Simulation summary

Crystal & Symmetry & Case & Theory & Remark & E$_{form}$ [eV] \\
\hline
BaAl2Ti2O8 & P-3 & neutral Ti-on-Al antisite, 26-atom cell, from the pure elements & HSE06 hybrid DFT & doubtful: it includes the strain energy of another functional's geometry & 1.3 \\
Li2HgBr4 & P-42m & neutral Br vacancy, 28-atom cell, from the pure elements & LAK & doubtful: it includes the strain energy of another functional's geometry & 2.4 \\
Ca1 Sr1 Te4 & P4/nbm & neutral Sr vacancy ($\mathrm{V_{Sr}}$), 24-atom supercell, referenced to the pure elements & AM05 & doubtful: it includes the strain energy of another functional's geometry & 4.1 \\
Cs1 Cu3 K2 Sb2 & R-3m & neutral K self-interstitial ($\mathrm{K_{i}}$), 32-atom supercell, referenced to the pure elements & r2SCAN meta-GGA & doubtful & 0.7 \\
Ga3AlAs2Sb2 & P1 & neutral H interstitial, 32-atom cell, from the pure elements & PET-OMat-S (machine-learned potential) & - & 0.9 \\
quadruple perovskite Fe$_{4}$Cu$_{3}$CdO$_{12}$ & - & neutral Cu-on-Fe antisite ($\mathrm{Cu_{Fe}}$), 40-atom supercell, referenced to the pure elements & DFT (PBEsol) & - & 2.3 \\
Ga2 O1 Sc6 & Fm-3m & neutral O vacancy ($\mathrm{V_{O}}$), 36-atom supercell, referenced to the pure elements & SevenNet-l3i5 (machine-learned potential) & - & 6.5 \\
Ba2 Fe1 O6 Ta1 & P4/mmm & neutral Fe-on-Ba antisite ($\mathrm{Fe_{Ba}}$), 30-atom supercell, referenced to the pure elements & HSE06 hybrid DFT & not the ground state; doubtful: it includes the strain energy of another functional's geometry & 4.0 \\
Cu5 Si1 & Cm & neutral Si-on-Cu antisite ($\mathrm{Si_{Cu}}$) (site 3 of 5), in the copper-rich limit, using a cell of 36 atoms & r2SCAN+D3(BJ) & - & 0.4 \\
Cr2 K2 O8 Sr1 & R-3m & neutral O vacancy ($\mathrm{V_{O}}$) (2-fold site), 52-atom supercell, referenced to the pure elements & r2SCAN meta-GGA & doubtful: the cell's symmetry or starting geometry may have kept it from a lower structure & 4.1 \\
ZrTi3C3N & R3m & neutral Zr vacancy, 32-atom cell, from the pure elements & HSE06 hybrid DFT & doubtful: it includes the strain energy of another functional's geometry & 7.0 \\
Al4 Co1 Pt1 Ru2 & Cmmm & neutral Ru-on-Pt antisite ($\mathrm{Ru_{Pt}}$), 32-atom supercell, referenced to the pure elements & PET-OMat-S (machine-learned potential) & - & 1.0 \\
La2 N3 O1 Ta1 & Immm & neutral Ta self-interstitial ($\mathrm{Ta_{i}}$), 35-atom supercell, referenced to the pure elements & r2SCAN meta-GGA & - & 4.3 \\
Cd5 Mg1 S4 Te2 & P3m1 & neutral S vacancy ($\mathrm{V_{S}}$) (site 4 of 4), 36-atom supercell, referenced to the pure elements & HSE06 hybrid DFT & - & 3.1 \\
Ti2PtPd & Cmmm & neutral O interstitial, 32-atom cell, from the pure elements & HSE06 hybrid DFT & doubtful: it includes the strain energy of another functional's geometry & -3.4 \\
Pd6 W1 Zn1 & P4/mmm & neutral Pd vacancy ($\mathrm{V_{Pd}}$) (next to 8 Pd, 2 W and 2 Zn), 32-atom supercell, referenced to the pure elements & DFT (PBEsol) & - & 2.1 \\
Pb6Cd2SeTe7 & Pm & neutral Te-on-Pb antisite (site 5 of 6), 32-atom cell, from the pure elements & DFT (PBEsol) & - & 1.4 \\
Cr1 Ga1 Ni14 & P4/mmm & neutral Ga-on-Ni antisite ($\mathrm{Ga_{Ni}}$) (site 2 of 5), 32-atom supercell, referenced to the pure elements & DFT (PBEsol) & - & -1.3 \\
Pt3 Se8 Sn1 & C2/m & neutral Pt self-interstitial ($\mathrm{Pt_{i}}$), 24-atom supercell, referenced to the pure elements & vdW-DF-cx & doubtful: it includes the strain energy of another functional's geometry & 1.7 \\
F5 Li2 Mn1 & C2/c & neutral Li self-interstitial ($\mathrm{Li_{i}}$), 32-atom supercell, referenced to the pure elements & AM05 & doubtful: it includes the strain energy of another functional's geometry & -2.4 \\
Bi2 Pb1 Po4 & R-3m & neutral Bi self-interstitial ($\mathrm{Bi_{i}}$), 28-atom supercell, referenced to the pure elements & HSE06 hybrid DFT & doubtful: it includes the strain energy of another functional's geometry & 1.7 \\
Ba1 Ge4 Rh6 & P-6m2 & neutral Ge vacancy ($\mathrm{V_{Ge}}$) (9-fold site), 33-atom supercell, referenced to the pure elements & r2SCAN meta-GGA & - & 4.5 \\
Mg3RuZn8 & P3m1 & neutral Zn vacancy (site 1 of 4), 36-atom cell, from the pure elements & AM05 & doubtful: it includes the strain energy of another functional's geometry & 0.9 \\
Ni7Al3 & C2/m & neutral Al-on-Ni antisite (site 2 of 4), 30-atom cell, Ni-rich & DFT (PBEsol) & - & 1.7 \\
Ga7 In1 Se7 Te1 & P3m1 & neutral Ga vacancy ($\mathrm{V_{Ga}}$) (site 2 of 7), 48-atom supercell, referenced to the pure elements & MACE-MPA-0+D3(BJ) (machine-learned potential) & - & 2.1 \\
B2 Ir5 Mg2 Mn1 & P4/mbm & neutral Ir-on-Mn antisite ($\mathrm{Ir_{Mn}}$), 40-atom supercell, referenced to the pure elements & DFT (PBEsol) & not the ground state & 1.4 \\
Al1 N7 Sc5 Y1 & Cm & neutral Sc vacancy ($\mathrm{V_{Sc}}$) (site 4 of 5), 42-atom supercell, referenced to the pure elements & r2SCAN meta-GGA & - & 10.0 \\
C6 Hf3 Nb1 Ta2 & P-3m1 & neutral Hf vacancy ($\mathrm{V_{Hf}}$) (site 1 of 2), 36-atom supercell, referenced to the pure elements & r2SCAN meta-GGA & - & 6.5 \\
Cu1 Mg5 Zn4 & P4/mmm & neutral Cu vacancy ($\mathrm{V_{Cu}}$), 40-atom supercell, referenced to the pure elements & SevenNet-0 (machine-learned potential) & - & 0.3 \\
Sr2Ir3PtGa4 & P-4m2 & neutral Pt-on-Ga antisite (site 1 of 3), 30-atom cell, from the pure elements & HSE06 hybrid DFT & doubtful: it includes the strain energy of another functional's geometry & 1.1 \\
Hf6 In2 Pt1 & P-62m & neutral Pt-on-In antisite ($\mathrm{Pt_{In}}$), 27-atom supercell, referenced to the pure elements & HSE06 hybrid DFT & doubtful: it includes the strain energy of another functional's geometry & -1.3 \\
K2 O6 Ru1 Ti1 & Fm-3m & neutral O vacancy ($\mathrm{V_{O}}$), 40-atom supercell, referenced to the pure elements & MACE-MPA-0 (machine-learned potential) & - & 1.6 \\